First-principles data

[LAK on r2SCAN geometries] amorphous oxide with a metal composition of In:Ga:Zn = 3:1:2, O atom (bonded to 1 In, 1 Ga and 1 Zn; 3.32 Å from the defect) at an O vacancy holding one H (charge +1; as H on metal; the missing O was bonded to 3 In; nearest metals In at 2.0 Å, In at 2.3 Å, In at 2.5 Å, Zn at 3.6 Å and In at 3.7 Å) (remark: such values missed their lab check; a learned potential made the glass): quadrupole coupling C_Q of ¹⁷O = -4.58 MHz
[rev-vdW-DF2//r2SCAN+rVV10] Mo(110) (clean surface), reaction MoO2(acac)2 → C10H13MoO6* + H* (by C-H scission; MoO2(acac)2 = bis(acetylacetonato)dioxomolybdenum) at a full inhibitor layer of acetic acid (bound by AcOH → C2H3O* + O* + ½ H2; 3.9 per nm²), less one molecule per cell,, surface cell area 1.54 nm² (remark: not checked against measurements): transition-state energy (relative to the separated reactants) = -1.80 eV, activation barrier (from the adsorbed state) = 1.08 eV, shift of the transition-state energy by the inhibitor (inhibited less uninhibited surface, each at its best site) = 4.03 eV
[RPBE on rescaled r2SCAN geometries] V in No. 229, N–vacancy complex, N neighboring 5 V, incl. vacancy formation, μ_N from NH3 with H2 as product (remark: not checked against measurements; run without spin, though r2SCAN would give the crystal moments; a site further from the vacancy may bind it more): solution energy (without zero-point energy) = 0.79 eV, solution energy (with zero-point energy from r2SCAN) = 0.39 eV
[B2GP-PLYP-D3(BJ)//ωB97X-D3(BJ)] the gas-phase dissociative electron attachment e⁻ + Ta(NtBu)F → TaF⁻ + NtBu (remark: not checked against measurements): thermochemical threshold energy at 0 K = 5.69 eV